First-principles data

- tetragonal Zn4Te2SeS [P-42m], neutral S(Se), 32-atom cell: PBE+D3(BJ) computed largest gap near EF 1.009 eV, computed E_LUMO − E_HOMO 1.009 eV